Computed values

Formula  Space group  Method  Remark  E_f [eV atom⁻¹]
TaNbP2 (tantalum niobium phosphide)  C2  PET-OMAD-S (machine-learned potential)  -  -1.1
PbFe2TiO6  R3  r2SCAN  doubtful: it includes the strain energy of another functional's geometry  -2.0
HfTaV2Si4 (hafnium tantalum vanadium silicide)  Pmmm  PBE  -  -0.3
Cu2 S1 Se1  P3m1  MACE-MPA-0 (machine-learned potential)  -  -0.2
InAlAsSb  Pmm2  PBE+D3  -  -0.2
Sn2Si (tin silicide)  Imm2  r2SCAN  -  0.1
Ge1 S2 Se2 Si1  C2  PBEsol  -  -0.4
RuCoIrTiSi8  Pmm2  PBEsol  -  -0.5
tetragonal perovskite SrSnO3  -  LDA  doubtful: it includes the strain energy of another functional's geometry  -2.6
Pb3Ge5 (lead germanide)  P3m1  PET-MAD-S 1.6 (machine-learned potential)  -  0.2
Sr2ZrSnO6 (strontium zirconium tin oxide)  P4/mmm  revPBE  -  -2.6
BaSrZr2O6 (barium strontium zirconium oxide)  Pmm2  LDA  -  -3.7
CdSc2S4 (cadmium scandium sulfide)  I-4  SevenNet-l3i5 (machine-learned potential)  -  -1.3
Ge2 Pb1 Si1  P3m1  optB88-vdW  doubtful: it includes the strain energy of another functional's geometry  0.3
HgMn3Te4 (mercury manganese telluride)  P-3m1  PET-OMat-S (machine-learned potential)  -  -0.1
La2 S2 Se1  P-3m1  r2SCAN+D3(BJ)  doubtful: it includes the strain energy of another functional's geometry  -1.9